Calculated properties

Crystal, Space group, Theory, Absorption cross section per unit volume of a small sphere in water from 400 to 700 nm [μm²/μm³], Absorption cross section per unit volume of a small sphere in water from 700 to 1350 nm [μm²/μm³]
orthorhombic ordered SrMg0.5Zn0.5Au, "Ibam, #72", r2SCAN meta-GGA, 28, 6.1
tetragonal TiNi5Zn2, "I4/mmm, #139", r2SCAN meta-GGA, 11, 3.1
trigonal Pt6CuZn10, "P-31m, #162", r2SCAN meta-GGA, 24, 2.4
tetragonal BaMg2IrGe, "P4/mmm, #123", r2SCAN meta-GGA, 14, 5.3
hexagonal LaCuZn, "P-6m2, #187", r2SCAN meta-GGA, 29, 3.3
tetragonal Ti3Rh2Au, "P4/mmm, #123", r2SCAN meta-GGA, 14, 4.7
Ce2TiReN6, P21/c, r2SCAN meta-GGA, 15, 4.2
tetragonal CaLa3Ga4, "P4/mmm, #123", r2SCAN meta-GGA, 17, 3.9
SnSbTe3, P21/m, r2SCAN+rVV10, 7.5, 2.7
hexagonal YNi2Zn, "P6_3/mmc, #194", r2SCAN meta-GGA, 21, 5.4
hexagonal Sc3AuAl3Sn2, "P-62m, #189", r2SCAN meta-GGA, 13, 4.6
Ba2ZnGa3Al4, P-4m2, r2SCAN meta-GGA, 10, 5.5
monoclinic La2PtGa, "P2_1/m, #11", r2SCAN meta-GGA, 26, 5.5
orthorhombic Sc3IrCu, "Cmcm, #63", r2SCAN meta-GGA, 22, 7.0
cubic MoCr4Ir, "F-43m, #216", r2SCAN meta-GGA, 8.9, 2.5
tetragonal Zr2Pd9Te, "P4/mmm, #123", r2SCAN meta-GGA, 10, 3.6